DFT results

Task: estimate the DFT-r2SCAN result for a (11-20) slab of SnCuEr3S7 (P6_3, hexagonal) (Er termination above Er and 3 S).
Answer: surface energy γ 0.8 J/m2